Simulation summary

Within DFT (r2SCAN), an O atom (bonded to 1 In and 2 Ga; 2.66 Å from the defect) at interstitial H (charge -1; as H on metal; nearest metals Ga at 1.6 Å, Ga at 1.9 Å, Zn at 3.1 Å, In at 3.1 Å and Ga at 3.4 Å) in amorphous oxide with a metal composition of In:Ga:Zn = 2:1:2 (remark: such values missed their lab check; a learned potential made the glass; usually not the lowest form at this charge; includes a lasting rearrangement of the glass) is found to have a C_Q(¹⁷O) of 4.91 MHz and an electric field gradient asymmetry parameter of 0.45.
An O atom (bonded to 1 In and 2 Ga at 1.81 to 2.30 Å) in amorphous oxide with a metal composition of In:Ga:Zn = 1:2:1 (defect-free, quenched sample 6) was studied in LAK on r2SCAN geometries (remark: such values missed their lab check; a learned potential made the glass), where its C_Q(¹⁷O) equals 4.79 MHz.
Within r2SCAN with semicore states, an O atom (bonded to 4 Zn at 1.92 to 2.02 Å) in amorphous In-Zn oxide (In:Zn = 1:3) (defect-free, quenched sample 6) (remark: such values missed their lab check; a learned potential made the glass; the sign means little, as η is near 1) is found to have a C_Q(¹⁷O) of -2.70 MHz.
Within r2SCAN with semicore states, an O atom (bonded to 1 Ga and 2 Zn at 1.87 to 1.91 Å) in non-crystalline Ga-Zn oxide of metal composition Ga:Zn = 2:1 (defect-free, quenched sample 5) (remark: such values missed their lab check; a learned potential made the glass) is found to have a C_Q(¹⁷O) of 5.56 MHz.
Within LAK on r2SCAN geometries, an O atom (bonded to 1 Ga and 3 Zn; 3.84 Å from the defect) at an O vacancy with one H 4.2 Å away (charge -1; as H on metal; the missing O was bonded to 1 Ga and 3 Zn; the metals nearest to the vacant site are Zn at 1.4 Å, Zn at 1.4 Å, Zn at 1.6 Å, Zn at 3.4 Å and Zn at 3.4 Å) in amorphous oxide with a metal composition of In:Ga:Zn = 1:3:6 (remark: such values missed their lab check; a learned potential made the glass; metals trap two of the electrons, and in HSE06 such forms are almost never as stable as charge +1) is found to have a C_Q(¹⁷O) of -2.75 MHz.
Within HSE06 on r2SCAN geometries, an O atom (bonded to 1 Ga and 2 Zn; 3.06 Å from the defect) at interstitial H (charge -1; as a hydroxyl; nearest metals Ga at 2.4 Å, Ga at 2.4 Å, Zn at 2.6 Å, Ga at 3.2 Å and Ga at 3.3 Å) in a-InGaZnO₄ obtained at a quenching rate of 3 K ps⁻¹ (remark: such values missed their lab check; a learned potential made the glass; it may ionize in a larger cell; metals trap two of the electrons, and in HSE06 such forms are almost never as stable as charge +1) is found to have a C_Q(¹⁷O) of -6.12 MHz.
An O atom (neighbours Ga at 1.87 Å (which has 4 O), Ga at 1.89 Å (4 O), Ga at 1.91 Å (3 O); 2.98 Å from the defect) at an O vacancy (charge 0; the missing O was bonded to 1 Ga and 2 Zn; nearest metals Ga at 1.4 Å, Zn at 1.5 Å, Zn at 1.8 Å, Ga at 3.3 Å and Ga at 3.4 Å) in non-crystalline Ga-Zn oxide of metal composition Ga:Zn = 1:1 was studied in HSE06 on r2SCAN geometries (remark: such values missed their lab check; a learned potential made the glass), where its C_Q(¹⁷O) equals 5.78 MHz and its electric field gradient asymmetry parameter equals 0.13.
Within LAK on r2SCAN geometries, an O atom (bonded to 4 Zn; 2.63 Å from the defect) at an O vacancy holding one H (charge +1; as H on metal; the missing O was bonded to 2 In and 2 Zn; nearest metals Zn at 1.7 Å, In at 2.0 Å, In at 2.6 Å, Zn at 2.8 Å and Zn at 3.0 Å) in amorphous In-Ga-Zn oxide (In:Ga:Zn = 5:1:6) (remark: such values missed their lab check; a learned potential made the glass) is found to have a C_Q(¹⁷O) of -2.12 MHz.
Within LAK on r2SCAN geometries, an O atom (bonded to 3 In and 1 Ga; 3.99 Å from the defect) at an O vacancy with one H 2.1 Å away (charge -1; as H on metal; the missing O was bonded to 3 In and 1 Zn; the metals nearest to the vacant site are In at 1.6 Å, In at 1.8 Å, Zn at 2.4 Å, In at 2.8 Å and In at 3.5 Å) in amorphous In-Ga-Zn oxide (In:Ga:Zn = 10:1:1) (remark: such values missed their lab check; a learned potential made the glass; it may ionize in a larger cell; metals trap two of the electrons, and in HSE06 such forms are almost never as stable as charge +1) is found to have a C_Q(¹⁷O) of -2.37 MHz.
An O atom (bonded to 1 In and 1 Ga; 2.58 Å from the defect) at interstitial H (charge -1; as H on metal; nearest metals In at 1.9 Å, In at 2.0 Å, Ga at 3.2 Å, Ga at 3.2 Å and In at 3.5 Å) in amorphous In-Ga oxide (In:Ga = 1:2) was studied in LAK on r2SCAN geometries (remark: such values missed their lab check; a learned potential made the glass; usually not the lowest form at this charge; includes a lasting rearrangement of the glass), where its C_Q(¹⁷O) equals -5.79 MHz.
Within LAK on r2SCAN geometries, an O atom (bonded to 1 In and 2 Ga; 2.21 Å from the defect) (the higher in coupling of 2 such) at an O vacancy (charge +2; the missing O was bonded to 3 Ga; nearest metals Ga at 1.8 Å, Ga at 1.9 Å, Ga at 3.3 Å, Ga at 3.5 Å and Ga at 3.6 Å) in non-crystalline In-Ga oxide of metal composition In:Ga = 1:5 (remark: such values missed their lab check; a learned potential made the glass; includes a lasting rearrangement of the glass) is found to have a C_Q(¹⁷O) of 5.42 MHz.
Within DFT (r2SCAN), an O atom (bonded to 3 In and 1 Ga; 2.78 Å from the defect) at an O vacancy (charge +2; the missing O was bonded to 2 In and 1 Ga; nearest metals Ga at 2.0 Å, In at 2.3 Å, In at 2.6 Å, Ga at 2.9 Å and Ga at 3.7 Å) in non-crystalline In-Ga oxide of metal composition In:Ga = 2:1 (remark: such values missed their lab check; a learned potential made the glass) is found to have a C_Q(¹⁷O) of -3.95 MHz and an electric field gradient asymmetry parameter of 0.41.
An O atom (bonded to 3 In; 3.62 Å from the defect) at interstitial H (charge +1; as a hydroxyl; nearest metals In at 2.4 Å, Zn at 2.5 Å, Zn at 2.6 Å, In at 2.6 Å and In at 2.6 Å) in amorphous oxide with a metal composition of In:Ga:Zn = 3:1:1 was studied in HSE06 on r2SCAN geometries (remark: such values missed their lab check; a learned potential made the glass), where its C_Q(¹⁷O) equals 3.77 MHz.
An O atom (of a hydroxyl; neighbours Ga at 1.97 Å (which has 4 O), Ga at 1.97 Å (5 O); H at 0.983 Å; 0.98 Å from the defect) at interstitial H (charge +1; as a hydroxyl; nearest metals Ga at 2.4 Å, Ga at 2.4 Å, Ga at 2.7 Å, In at 3.1 Å and Ga at 3.1 Å) in amorphous oxide with a metal composition of In:Ga:Zn = 1:4:1 was studied in LAK on r2SCAN geometries (remark: such values missed their lab check; a learned potential made the glass), where its C_Q(¹⁷O) equals 7.48 MHz and its electric field gradient asymmetry parameter equals 0.38.
An O atom (bonded to 2 In and 2 Ga; to 1 In and 2 Ga without the defect; 2.94 Å from the defect) at an O vacancy holding one H (charge +1; as H on metal; the missing O was bonded to 1 In, 2 Ga and 1 Zn; nearest metals Ga at 1.8 Å, Zn at 2.2 Å, In at 2.4 Å, Ga at 3.1 Å and Zn at 3.5 Å) in amorphous oxide with a metal composition of In:Ga:Zn = 2:3:1 was studied in LAK on r2SCAN geometries (remark: such values missed their lab check; a learned potential made the glass; includes a lasting rearrangement of the glass), where its C_Q(¹⁷O) equals 2.62 MHz.
Within LAK on r2SCAN geometries, an O atom (bonded to 3 Ga at 1.84 to 2.01 Å) (the higher in coupling of 2 such) in non-crystalline Ga-Zn oxide of metal composition Ga:Zn = 5:1 (defect-free, quenched sample 8) (remark: such values missed their lab check; a learned potential made the glass) is found to have a C_Q(¹⁷O) of 4.38 MHz.